We ran HSE06 hybrid DFT on Rb2LaCeTe4 in P2/m and found that its calculated band gap is 2.25 eV.